Task: estimate the MACE-MPA-0 (machine-learned potential) result for a neutral Ru antisite on the Ir site (RuIr) (site 2 of 2) in RuIr3O8 (space group Immm, No. 71) (relative to the pure elements, supercell of 24 atoms).
Answer: formation enthalpy -0.70 eV

Q: What does DFT-PBEsol give for a neutral Au-on-Ni antisite in Ni2AuAgSn4 (space group C2/m) (32-atom cell, from the pure elements)?
A: The formation enthalpy is 0.40 eV.

Task: estimate the PBEsol+D3 result for a neutral S-on-Ga antisite (site 7 of 8) in Ga8TeSe5S2 (space group P3m1) (48-atom cell, from the pure elements) (remark: doubtful: it includes the strain energy of another functional's geometry).
Answer: formation enthalpy 2.19 eV

Task: estimate the DFT (r2SCAN) result for a neutral C-site vacancy (VC) (site 3 of 3) in Ta2W3C5 (space group Amm2, No. 38) (relative to the pure elements, supercell of 30 atoms).
Answer: formation enthalpy 1.57 eV

Q: What does WC give for a neutral Al antisite on the In site (AlIn) in InGa2Al3P6 (space group P3m1, No. 156) (relative to the pure elements, supercell of 48 atoms) (remark: doubtful: it includes the strain energy of another functional's geometry)?
A: The formation enthalpy is -1.00 eV.

Q: What does hybrid DFT (HSE06) give for a neutral Sb-site vacancy (VSb) in La4SnSb2 (space group I-42d, No. 122) (relative to the pure elements, supercell of 28 atoms) (remark: doubtful: it includes the strain energy of another functional's geometry)?
A: The formation enthalpy is 4.07 eV.

Q: What does PET-OMAD-S (machine-learned potential) give for a neutral Al antisite on the Ag site (AlAg) in LaAg2Al3 (space group P6/mmm, No. 191) (relative to the pure elements, supercell of 36 atoms)?
A: The formation enthalpy is 0.54 eV.

Task: estimate the r2SCAN+D3(BJ)-ATM result for a neutral Pt-site vacancy (VPt) (next to 4 Cu and 8 Pt) in Pt3Cu (space group Cmmm, No. 65) (platinum-rich, 32 atoms/cell).
Answer: formation enthalpy 1.57 eV

Task: estimate the DFT-PBEsol result for a neutral Zn interstitial in SrZn3Sb3 (space group R-3) (28-atom cell, from the pure elements).
Answer: formation enthalpy -0.29 eV

Task: estimate the r2SCAN+rVV10 result for a neutral S-on-Se antisite (site 2 of 2) in a sheet of Zr3S2Se4 (27-atom cell, from the pure elements).
Answer: formation enthalpy -0.48 eV

Q: What does DFT-PBEsol give for a neutral Al-site vacancy (VAl) (9-fold site) in BaPtAl6 (space group P4/mmm, No. 123) (relative to the pure elements, supercell of 32 atoms)?
A: The formation enthalpy is 2.05 eV.

Task: estimate the MACE-MPA-0 (machine-learned potential) result for a neutral Si-site vacancy (VSi) (site 6 of 11) in Ge4Si11C (space group Pm, No. 6) (relative to the pure elements, supercell of 32 atoms).
Answer: formation enthalpy 1.48 eV

Task: estimate the hybrid DFT (HSE06) result for a neutral Mg-site vacancy (VMg) in MgTi2C (space group P6_3/mmc, No. 194) (relative to the pure elements, supercell of 32 atoms) (remark: doubtful: it includes the strain energy of another functional's geometry).
Answer: formation enthalpy 1.78 eV

Task: estimate the hybrid DFT (HSE06) result for a neutral As-site vacancy (VAs) (next to 2 Ga and 2 In) in ordered In0.4Ga0.6P0.2As0.8 (space group Cm, No. 8) (relative to the pure elements, supercell of 30 atoms) (remark: doubtful: it includes the strain energy of another functional's geometry).
Answer: formation enthalpy 3.03 eV

Q: What does DFT-PBEsol give for a neutral Pd antisite on the Au site (PdAu) in PdAuSnBi (space group P3m1, No. 156) (relative to the pure elements, supercell of 36 atoms)?
A: The formation enthalpy is -0.47 eV.

Task: estimate the r2SCAN+SOC result for a neutral vanadium antisite on the Pd site in Ti3VPdSi3 (space group Pm, No. 6) (relative to the pure elements, supercell of 32 atoms).
Answer: formation enthalpy 0.02 eV

Task: estimate the r2SCAN+SOC result for a neutral Mg-site vacancy (VMg) (site 2 of 3) in CaMg5Se6 (space group C2/m, No. 12) (relative to the pure elements, supercell of 36 atoms) (remark: doubtful: it includes the strain energy of another functional's geometry).
Answer: formation enthalpy 4.84 eV

Task: estimate the OFR2 result for a neutral Ti-site vacancy (VTi) (8-fold site) in Ti3TaRu2 (space group P4/mmm, No. 123) (relative to the pure elements, supercell of 24 atoms) (remark: doubtful: it includes the strain energy of another functional's geometry).
Answer: formation enthalpy 4.13 eV

Q: What does DFT (LDA) give for a neutral Se-site vacancy (VSe) (next to 4 Cu) in ordered Cu2Te0.5Se2.5 (space group Pmmn, No. 59) (relative to the pure elements, supercell of 40 atoms) (remark: doubtful: it includes the strain energy of another functional's geometry)?
A: The formation enthalpy is 1.13 eV.

Task: estimate the DFT (r2SCAN) result for a neutral Ni-site vacancy (VNi) in TaRh2Ni (space group I4/mmm, No. 139) (relative to the pure elements, supercell of 32 atoms).
Answer: formation enthalpy 1.42 eV

Q: What does r2SCAN+D4+SOC give for a neutral Ba-site vacancy (VBa) (16-fold site) in Ba5Al5Si (space group P-6m2, No. 187) (relative to the pure elements, supercell of 44 atoms) (remark: doubtful)?
A: The formation enthalpy is 1.57 eV.

Q: What does hybrid DFT (HSE06) give for a neutral Cl-site vacancy (VCl) (next to 6 Cs) in Cs3MnCl5 (space group I4/mcm, No. 140) (relative to the pure elements, supercell of 36 atoms) (remark: doubtful: it includes the strain energy of another functional's geometry)?
A: The formation enthalpy is 4.52 eV.

Task: estimate the DFT-PBEsol result for a neutral H interstitial (H_i) in SnSTe (space group C2, No. 5) (relative to the pure elements, supercell of 24 atoms).
Answer: formation enthalpy 0.17 eV

Q: What does DFT (r2SCAN) give for a neutral Sc-site vacancy (VSc) in ordered Sc0.5In0.25Al0.25N (space group P4/mmm, No. 123) (relative to the pure elements, supercell of 32 atoms)?
A: The formation enthalpy is 9.73 eV.

Q: What does DFT-PBEsol give for a neutral In vacancy (next to 3 As and 1 Sb) in In2Ga5As5Sb2 (space group Cm) (42-atom cell, from the pure elements)?
A: The formation enthalpy is 2.47 eV.

Task: estimate the DFT (r2SCAN) result for a neutral P-site vacancy (VP) in SrPd2GeP (space group I4mm, No. 107) (relative to the pure elements, supercell of 25 atoms).
Answer: formation enthalpy 2.02 eV

Q: What does optB88-vdW give for a neutral Ga antisite on the Ge site (GaGe) (5-fold site) in Ba2AgGa4Ge3 (space group P-4m2, No. 115) (relative to the pure elements, supercell of 30 atoms) (remark: doubtful: it includes the strain energy of another functional's geometry)?
A: The formation enthalpy is -0.22 eV.

Task: estimate the SevenNet-0 (machine-learned potential) result for a neutral O interstitial (O_i) in Au3Ag3Al2 (space group P-62m, No. 189) (relative to the pure elements, supercell of 24 atoms).
Answer: formation enthalpy -1.18 eV

Task: estimate the MACE-MPA-0 (machine-learned potential) result for a neutral P-site vacancy (VP) (site 4 of 5) in In5GaP5As (space group Pmm2, No. 25) (relative to the pure elements, supercell of 24 atoms).
Answer: formation enthalpy 2.11 eV

Task: estimate the SOGGA result for a neutral Hg antisite on the Cs site (HgCs) in Cs2SnHgBr6 (space group R-3, No. 148) (relative to the pure elements, supercell of 30 atoms) (remark: doubtful: it includes the strain energy of another functional's geometry).
Answer: formation enthalpy 4.09 eV

Q: What does DFT (r2SCAN) give for a neutral Au-site vacancy (VAu) (site 3 of 3) in ordered BaMg0.5Zn1.5Au2 (space group P-4m2, No. 115) (relative to the pure elements, supercell of 30 atoms)?
A: The formation enthalpy is 1.75 eV.

Task: estimate the DFT (r2SCAN) result for a neutral Al-on-Fe antisite in Fe2GaAl (space group P4/mmm) (32-atom cell, from the pure elements) (remark: doubtful: it includes the strain energy of another functional's geometry).
Answer: formation enthalpy -0.83 eV